* La$_2$RhAuC in P4/mmm, tetragonal: HSE06 density of states within about 0.2 eV of the Fermi level 0.368 states/eV per atom, shear modulus (Hill average) 41.84 GPa, Young's modulus (Hill average) 110.3 GPa, elastic constant C11 169.5 GPa, elastic constant C12 50.15 GPa, elastic constant C13 46.11 GPa
* Rb2AuAgTe2 in C2/m: optB88-vdW electron effective mass 0.38 m_e